Calculated properties

## La5 P1 Te4 [I4/mmm]
r2SCAN+rVV10 results
shear modulus: 30 GPa
Young's modulus: 78 GPa

## Ba2 Cu1 O4 Sc1 [P4/mmm]
r2SCAN+rVV10 results
shear modulus: 39 GPa
Young's modulus: 104 GPa

## MgZn2Se2S [Cmc21]
r2SCAN+rVV10 results
shear modulus: 25 GPa
Young's modulus: 66 GPa

## Au1 Pt1 Ti6 [Pm3̄]
r2SCAN results
shear modulus: 74 GPa
Young's modulus: 191 GPa

## HoMn6Sn4Ge2 [P6/mmm]
r2SCAN results
shear modulus: 57 GPa
Young's modulus: 132 GPa

## Ca2 Rh1 Zn3 [R3̄m]
r2SCAN results
shear modulus: 34 GPa
Young's modulus: 88 GPa

## Ni2 P1 Si1 [Pbca]
r2SCAN results
shear modulus: 77 GPa
Young's modulus: 201 GPa

## Ba3 Fe2 O6 [I4/mmm]
r2SCAN+U results
shear modulus: 49 GPa
Young's modulus: 127 GPa

## TiTa5C4 [C2/m]
r2SCAN results
shear modulus: 136 GPa
Young's modulus: 348 GPa

## Au2 Pd8 Y1 [C2/m]
r2SCAN results
shear modulus: 48 GPa
Young's modulus: 131 GPa

## Nb6 O21 Sr7 [R3̄]
r2SCAN results
shear modulus: 74 GPa
Young's modulus: 189 GPa

## Li4 Mn3 Ni3 O12 [P1̄]
r2SCAN+U results
shear modulus: 64 GPa
Young's modulus: 161 GPa

## CeMn4Al8 [I4/mmm]
r2SCAN results
shear modulus: 78 GPa
Young's modulus: 180 GPa

## hollandite BaRu₆O₁₂ [P4/n]
r2SCAN results
shear modulus: 52 GPa
Young's modulus: 139 GPa

## Ag2S [Cmcm]
r2SCAN+rVV10 results
shear modulus: 10 GPa
Young's modulus: 29 GPa

## Pt2 Sr3 [R3̄]
r2SCAN results
shear modulus: 18 GPa
Young's modulus: 46 GPa

## B8 BaO
r2SCAN+rVV10 results
shear modulus: 31 GPa
Young's modulus: 82 GPa
observed: BaO (rock salt, Fm-3m): shear modulus 36.7 GPa (280 K, adiabatic, Hill average of single-crystal constants, ultrasonic pulse)

## ThRu3Si2 [P6/mmm]
PBEsol results
shear modulus: 100 GPa
Young's modulus: 259 GPa

## Mn10Sn3Si3 [P-62m]
r2SCAN results
shear modulus: 46 GPa
Young's modulus: 119 GPa

## Al2 La5 [C2/c]
r2SCAN results
shear modulus: 15 GPa
Young's modulus: 39 GPa

## Gd6NiTe2 [P-62m]
r2SCAN results
shear modulus: 25 GPa
Young's modulus: 66 GPa

## Ga1 S2 Se3 Y6 [C2/m]
r2SCAN+rVV10 results
shear modulus: 51 GPa
Young's modulus: 128 GPa

## Cu2CdSiSe4 [I-42m]
r2SCAN results
shear modulus: 26 GPa
Young's modulus: 69 GPa

## F8 Na5 Tl1 [I4̄]
r2SCAN+rVV10 results
shear modulus: 25 GPa
Young's modulus: 65 GPa